DFT results

formula  symmetry  method  ΔH<sub>mix</sub> relative to Nb<sub>4</sub>AsP<sub>3</sub> (Cm) and Ta<sub>4</sub>AsP<sub>3</sub> (Cm) [meV/atom]
Ta3NbAsP3  Cm  DFT-HSE06  0.238